{"formula": "CsCuHg2S3", "sg": "P42/mmc", "xc": "r²SCAN", "magnetic moment [μB/atom]": 0.0}
{"formula": "VO2Br", "sg": "Cm", "xc": "r²SCAN+rVV10", "calculated least direct gap [eV]": 1.75}
{"formula": "MnMoCl6", "sg": "C2", "xc": "r²SCAN", "density [g/cm³]": 2.96, "energy above competing phases [meV/atom]": -8, "cohesive energy [eV/atom]": 3.39}
{"formula": "Ba2Cu3O4Cl2", "sg": "I4/mmm", "xc": "r²SCAN", "density [g/cm³]": 4.66, "energy above competing phases [meV/atom]": -1, "cohesive energy [eV/atom]": 4.48}
{"formula": "Rb2Ge5S11", "sg": "P1", "xc": "HSE", "calculated least direct gap [eV]": 2.95}
{"formula": "Cs4PtAu2", "sg": "I-42d", "xc": "r²SCAN with spin-orbit coupling", "spin splitting at the valence edge in r2SCAN [meV]": 13, "spin splitting at the conduction edge in r2SCAN [meV]": 29, "Rashba coefficient of the conduction edge in r2SCAN [eV Å]": 0.21, "share of the conduction edge's spins on one axis in r2SCAN [%]": 71, "overall share of the conduction edge's spins on one axis in r2SCAN [%]": 34}
{"formula": "CsTlSe", "sg": "F-43m", "xc": "HSE", "formation energy [eV/atom]": -0.8}
{"formula": "ReNF", "sg": "Pna21", "case": "non-spin-polarized", "xc": "r²SCAN", "volume [Å³/atom]": 11}
{"formula": "ScO(OH)", "sg": "Cmc21", "xc": "r²SCAN", "magnetic moment [μB/atom]": 0.0}
{"formula": "SrMg2As2", "sg": "P-3m1", "xc": "GGA-PBE", "volume [Å³/atom]": 25}
{"formula": "Sr2CoGa2O7", "sg": "P-421m", "xc": "HSE", "calculated band gap [eV]": 2.7}
{"formula": "GdNbO4", "sg": "C2/c", "xc": "r²SCAN", "density [g/cm³]": 6.85, "energy above competing phases [meV/atom]": -113, "cohesive energy [eV/atom]": 7.05}
{"formula": "Mg2RuB2", "sg": "P4/mbm", "xc": "r²SCAN", "bulk modulus [GPa]": 141}
{"formula": "Ba2FeOsO6", "sg": "R-3m", "xc": "r²SCAN", "volume [Å³/atom]": 14}
{"formula": "BaCaY2O5", "sg": "Cmcm", "xc": "GGA-PBE", "magnetic moment [μB/atom]": 0.0}
{"formula": "LiRhSiO4", "sg": "P4122", "case": "species: O2", "xc": "r²SCAN", "energy to give off O2 [eV per molecule]": 2.98, "mass that the first step gives off as O2 [%]": 11.9}
{"formula": "ThS2", "sg": "P63mc", "xc": "r²SCAN+rVV10", "magnetic moment [μB/atom]": 0.0}
{"formula": "SiPN3", "sg": "P21", "xc": "HSE", "calculated band gap [eV]": 5.8}
{"formula": "LaNi2B2", "sg": "I4/mmm", "xc": "GGA-PBE", "formation energy [eV/atom]": -0.4}
{"formula": "antiperovskite La3InN", "sg": "Pm-3m", "xc": "r²SCAN", "formation energy [eV/atom]": -1.0}
{"formula": "LiCaAlF6", "sg": "P312", "xc": "DD-r²SCANH", "excess of the least direct gap over the band gap by DD-r2SCANH [eV]": 0.12}
{"formula": "PdSn2Bi", "sg": "P-3m1", "xc": "r²SCAN", "magnetic moment [μB/atom]": 0.0}
{"formula": "CuPt-ordered In0.5Ga0.5P", "sg": "R3m", "xc": "HSE", "formation energy [eV/atom]": -0.4}
{"formula": "mullite-type BiMn2O5", "xc": "r²SCAN+U", "largest atomic moment [μB]": 3.32}